Within harmonic transition-state theory on rev-vdW-DF2, H2O* + F* → HF* + OH* over Rh(111) at an F precoverage of 11.9 per nm² (supercell area of 1.01 nm²) (remark: this method missed its lab check on clean surfaces' barriers; an adsorbed state may be short-lived; the barrier may be too low, as DFT didn't follow the whole path) is found to have a lg(k_rev/s⁻¹) at 300 °C, site-normalised, unit coverages of 2.9.

the reaction MoOCl3* → MoOCl2* + Cl* on Si-terminated Mo5Si3(110) was studied in harmonic transition-state theory on optB88-vdW//rev-vdW-DF2 (remark: the same calculation in rev-vdW-DF2 missed its lab check on barriers; the barrier may be too low, as DFT didn't follow the whole path), where its lg(k_rev/s⁻¹) at 300 °C, site-normalised, unit coverages equals 5.3 and its log10 of the reaction probability per incident gas molecule at 300 °C equals 0.0.

Si2H6* → 2 SiH3* on F-precovered Mo(321) (10.8 F/nm²) (supercell area of 1.11 nm²) was studied in harmonic transition-state theory on optB88-vdW//rev-vdW-DF2 (remark: the same calculation in rev-vdW-DF2 missed its lab check on clean surfaces' barriers; the layer rearranges into a higher form than its reference, and a lower one may exist; the barrier may be too low, as DFT didn't follow the whole path), where its lg(k_rev/s⁻¹) at 300 °C, site-normalised, unit coverages equals 2.7 and its log10(sr) at 300 °C, with sr the reactive sticking coefficient without blocking by the layer equals -3.2.

dissociation of adsorbed O2 into 2 adsorbed O on Ru(10-15) precovered with 1.2 2,4-dimethylpentadienyl per nm² (1.69 nm² cell, dmpd: 2,4-dimethylpentadienyl) was studied in harmonic transition-state theory on RPBE//rev-vdW-DF2, where its lg(k_rev/s⁻¹) at 300 °C, site-normalised, unit coverages equals -16.5.

Within harmonic transition-state theory on RPBE//rev-vdW-DF2, the reaction hfac* → CF3CCHC(CF3)O* + O* on Al/Cu-terminated θ-CuAl2(101) (hfac: hexafluoroacetylacetonate) (remark: further bonds break past the saddle) is found to have a lg(k_rev/s⁻¹) at 300 °C, site-normalised, unit coverages of -5.7.

Within harmonic transition-state theory on rev-vdW-DF2, AlH(CH3)2(ads) → AlH(CH3)(ads) + CH3(ads) on RhAl(110) (Al/Rh termination, Al precoverage 15.8 nm⁻²) (supercell area of 1.01 nm²) (remark: this method missed its lab check on clean surfaces' barriers; the surface itself rearranges; an adsorbed state may be short-lived) is found to have a lg(k_rev/s⁻¹) at 300 °C, site-normalised, unit coverages of 10.4.

the reaction Al(C2H5)2(Cp)* → Al(C2H5)2* + (Cp)* on Al/Cu-terminated η2-CuAl(001) (axes b < c < a) was studied in harmonic transition-state theory on RPBE//rev-vdW-DF2, where its lg(k_rev/s⁻¹) at 300 °C, site-normalised, unit coverages equals 4.2 and its log10 of the reaction probability per incident gas molecule at 300 °C equals -10.0.

*Ta(CH3O)4(NH2) → *Ta(CH3OH)(CH3O)3(NH) on ε-TaN(10-11) (N-terminated) was studied in harmonic transition-state theory on r2SCAN+rVV10//rev-vdW-DF2 (remark: the same calculation in rev-vdW-DF2 missed its lab check on barriers), where its log10 of the reverse rate coefficient in s⁻¹ at 300 °C equals 6.6.